First-principles data

When VOBr [Pmmn] is calculated with r²SCAN+U+rVV10, the DOS effective mass m*_DOS (holes) is 8.0 m_e, the valence band effective density of states N_v at 300 K is 5.6e+20 per cm³ and the VB1–VB2 splitting in the spin channel of the VBM is 0.00 eV.